crystal  space group  case  method  remark  result
CrMo₂N₄Ta  P-6m2  -1.5% uniaxial strain along [11-20]  DFT (LDA)  -  DOS near E_F (about ±0.2 eV) 0.452 states/eV per atom
CNNbTa  P6₃mc  -  PET-OMat-S (machine-learned potential)  -  Hill-averaged shear modulus G_H 162.2 GPa; Hill-averaged Young's modulus 410.0 GPa; C11 503.4 GPa; C12 148.5 GPa; C13 198.1 GPa; C33 514.5 GPa
manganese monoxide  P4₂/mmc  -  DFT-PBEsol  not the ground state  lowest optical-branch frequency at the BZ center (negative for an imaginary mode) 204.0 1/cm
Ge₃N₈Si₃  R3  +4.5% uniaxial strain along [0001]  DFT-PBEsol  -  electron effective mass 0.31 m_0
PSbScV  P6₃mc  at 5 GPa  DFT-PBE  -  lattice parameter along the a axis 3.576 Å; unit cell dimension c 12.91 Å; density 5.774 g/cc; average nearest-neighbor distance 2.489 Å; smallest first-neighbour distance of phosphorus 2.354 Å; largest P–ligand distance in the first coordination shell 2.520 Å
AsCdClHg  P3m1  -  PBEsol+D3(BJ)  -  DOS near E_F (about ±0.2 eV) 0.142 states/eV per atom
Mg₂O₆TiZr  P4/mmm  -  DFT-PBEsol  -  density 3.817 g/cc; average nearest-neighbor distance 2.071 Å; lattice parameter along the a axis 3.964 Å; unit cell dimension c 7.856 Å; ⟨d⟩ from the Mg site to its 12 NNs 2.799 Å
K2SbNbO6  Pmm2  -2% biaxial strain in the (100) plane  RPBE  -  computed minimum vertical band gap 1.707 eV